low-density amorphous InGaZnO4 (5.53 g/cm³), O atom (bonded to 1 Ga and 2 Zn at 1.82 to 1.98 Å), quenched, defect-free, sample ID 7
functional: r²SCAN with semicore states
remark: such values missed their lab check; a learned potential made the glass
nuclear quadrupole coupling constant C_Q of ¹⁷O: 5.62 MHz